Simulation summary

## CdGa15As15Po (Cm)
HSEsol results
calculated Eg: 0.9 eV

## TaRh5Bi2 (I4/mmm)
r2SCAN results
V/N: 20 Å³/atom

## K3NaZn12O14 (Pm)
HSE06 results
calculated Eg: 2.5 eV

## LiThCu4 (Cmmm), (041) surface
r2SCAN results
E_surf: 1.3 J/m^2

## Sc2NI (P63/mmc)
r2SCAN results
formation energy per atom: -1.3 eV atom⁻¹

## O3-NaTiO2 (R-3m)
LDA results
calculated Eg: 0.0 eV

## Ba24AgN8F23 (P1)
r2SCANh results
V/N: 23 Å³/atom

## Cs3AuI2 (P-3m1)
HSEsol results
magnetic moment per atom: 0.0 μB per atom

## YI3 (R-3)
HSE06 results
calculated minimum direct band gap: 3.92 eV
calculated Eg (with SOC): 3.32 eV

## NaLiLa6Co4Zn2B4 (P4mm)
r2SCAN+rVV10 results
remark: the magnetic order is undecided
magnetic moment per atom: 0.0 μB per atom

## Zr2GeAs (Cmcm)
r2SCAN results
magnetic moment per atom: 0.0 μB per atom

## Sr3Ti4O11 (Cmmm)
r2SCAN results
V/N: 12 Å³/atom

## Co2IrPt (Pmma)
r2SCAN results
magnetic moment per atom: 1.3 μB per atom

## AgTh2Nb3O12 (C2/c)
r2SCAN results
shear modulus: 41 GPa
Young's modulus E: 109 GPa

## CsGdNi4Si4 (P4/mmm)
r2SCAN results
remark: the magnetic order is undecided
magnetic moment per atom: 0.0 μB per atom

## Cu7Se4 (P-3m1)
r2SCAN results
shear modulus: 10 GPa
Young's modulus E: 27 GPa

## Ti4NiAg5 (P4/mmm)
r2SCAN results
remark: the magnetic order is undecided
largest atom-resolved magnetic moment: 0.32 μB
Js: 0.00 T
unsigned degree of spin polarisation at EF: 0.00 %
ferromagnetic stabilization energy relative to the lowest competing magnetic order: -2 meV per magnetic atom

## Na2MgSiSe4(0 1 1) surface (C2)
r2SCAN results
E_surf: 0.3 J/m^2

## Co2Ni2Pt (I4/mmm)
r2SCAN results
shear modulus: 103 GPa
Young's modulus E: 269 GPa

## Rb5Ce2GdS8 (C2/m)
r2SCAN+rVV10 results
V/N: 29 Å³/atom

## hafnium diantimonide (HfSb2) (I4/mcm), (3 1 2)-oriented surface
r2SCAN+rVV10 results
E_surf: 1.2 J/m^2

## Ni2CuSi (P4/mmm)
r2SCAN results
K0: 197 GPa

## Cu2MgBeAl2Te4Se2 (P2)
derived from a search for surface states (r2SCAN) results
remark: may differ on a face or cut of like energy
semi-local surface gap normalised to the bulk value, Eg,surf/Eg,bulk: 95 %

## MgHg2 (R3m)
vdW-DF-cx results
formation energy per atom: -0.1 eV atom⁻¹
lab value: MgHg2 (I4/mmm): formation enthalpy = -60.5 kJ/mol, or -0.209 eV/atom (298 K, Knudsen effusion mass spectrometry)